First-principles data

strained cells' stresses (r²SCAN+D4) gives AlGeTe (R-3m) (temperature: 300, carriers: holes, doping: 19) a longitudinal elastic modulus (AMSET input) of 56 GPa.